First-principles data

orthorhombic RhSi in Pnma, #62, vacancy-mediated Na diffusion, Si-site species + V_Si pair, cell setting with b < a < c by RPBE on r²SCAN geometries (remark: not checked against measurements; the host rearranges differently round the pair and the lone vacancy) => E<sub>b</sub>(solute–vacancy), with E<sub>b</sub> > 0 for attraction 0.56 eV
cubic AuAl<sub>2</sub> in Fm-3m, #225, vacancy-mediated Be diffusion, substitutional on the Al site, paired with V_Al by RPBE on r²SCAN geometries (remark: not checked against measurements) => E<sub>b</sub>(solute–vacancy), with E<sub>b</sub> > 0 for attraction 0.01 eV
orthorhombic ZrSi<sub>2</sub> in Cmcm, #63, vacancy-mediated Li diffusion, Si-site substitution with a V_Si partner, c < a < b setting by optB86b-vdW on r²SCAN geometries (remark: not checked against measurements) => E<sub>b</sub>(solute–vacancy), with E<sub>b</sub> > 0 for attraction -0.19 eV
hexagonal Ti<sub>2</sub>AlN in P6<sub>3</sub>/mmc, #194, vacancy-mediated Sc diffusion, substitutional on the Al site, paired with V_Al by PBEsol on r²SCAN geometries (remark: not checked against measurements) => E<sub>b</sub>(solute–vacancy), with E<sub>b</sub> > 0 for attraction -0.01 eV
NbAl3 in I4/mmm, Pd migration by the vacancy mechanism, on Al's site, paired with a vacancy of Al by PBEsol on r²SCAN geometries (remark: not checked against measurements) => E<sub>b</sub>(solute–vacancy), with E<sub>b</sub> > 0 for attraction -0.23 eV
hexagonal MoP in P-6m2, #187, vacancy-mediated Re diffusion, substitutional on the Mo site, paired with V_Mo by PBEsol on r²SCAN geometries (remark: not checked against measurements) => E<sub>b</sub>(solute–vacancy), with E<sub>b</sub> > 0 for attraction 0.11 eV
HfC in Fm-3m, La migration by the vacancy mechanism, on Hf's site, paired with a vacancy of Hf by optB86b-vdW on r²SCAN geometries (remark: not checked against measurements) => E<sub>b</sub>(solute–vacancy), with E<sub>b</sub> > 0 for attraction 2.40 eV
cubic ScAl in Pm-3m, #221, vacancy-mediated Si diffusion, begun from Si on an Sc site and an Sc vacancy, lowest pair configuration with Si relocated to an Al site by optB86b-vdW on r²SCAN geometries (remark: not checked against measurements; may not be converged with the cell's size; the host rearranges differently round the pair and the lone vacancy) => E<sub>b</sub>(solute–vacancy), with E<sub>b</sub> > 0 for attraction 0.48 eV
cubic ZrN in Fm-3m, #225, vacancy-mediated La diffusion, substitutional on the Zr site, paired with V_Zr by DFT-r2SCAN (remark: not checked against measurements) => E<sub>b</sub>(solute–vacancy), with E<sub>b</sub> > 0 for attraction 0.05 eV
orthorhombic TiSi in Pnma, #62, vacancy-mediated Ir diffusion, on the Ti site, paired with a V_Ti, axes b < c < a by PBEsol on r²SCAN geometries (remark: not checked against measurements) => E<sub>b</sub>(solute–vacancy), with E<sub>b</sub> > 0 for attraction 0.53 eV
tetragonal CuAl<sub>2</sub> in I4/mcm, #140, vacancy-mediated Pt diffusion, begun from Pt on an Al site and an Al vacancy, lowest pair configuration with Pt relocated to an Cu site by optB86b-vdW on r²SCAN geometries (remark: not checked against measurements; the host rearranges differently round the pair and the lone vacancy) => E<sub>b</sub>(solute–vacancy), with E<sub>b</sub> > 0 for attraction 0.34 eV
Ni2Al3 in P-3m1, Au migration by the vacancy mechanism, on Ni's site, paired with a vacancy of Ni by optB86b-vdW on r²SCAN geometries (remark: not checked against measurements) => E<sub>b</sub>(solute–vacancy), with E<sub>b</sub> > 0 for attraction 0.14 eV
trigonal W<sub>2</sub>C in P-31m, #162, vacancy-mediated Na diffusion, substitutional on the W site, paired with V_W by PBEsol on r²SCAN geometries (remark: not checked against measurements) => E<sub>b</sub>(solute–vacancy), with E<sub>b</sub> > 0 for attraction 0.43 eV
cubic OsAl in Pm-3m, #221, vacancy-mediated Ga diffusion, substitutional on the Al site, paired with V_Al by DFT-r2SCAN (remark: not checked against measurements; in the lowest pair an atom of Os has filled the Al vacancy and left its own site empty) => E<sub>b</sub>(solute–vacancy), with E<sub>b</sub> > 0 for attraction 0.21 eV
V2N in P-31m, Y migration by the vacancy mechanism, on V's site, paired with a vacancy of V by RPBE on r²SCAN geometries (remark: not checked against measurements) => E<sub>b</sub>(solute–vacancy), with E<sub>b</sub> > 0 for attraction 0.98 eV
cubic NiSi<sub>2</sub> in Fm-3m, #225, vacancy-mediated Hf diffusion, substitutional on the Ni site, paired with V_Ni by RPBE on r²SCAN geometries (remark: not checked against measurements; the host rearranges differently round the pair and the lone vacancy; in the lowest pair an atom of Si has filled the Ni vacancy and left its own site empty) => E<sub>b</sub>(solute–vacancy), with E<sub>b</sub> > 0 for attraction 1.44 eV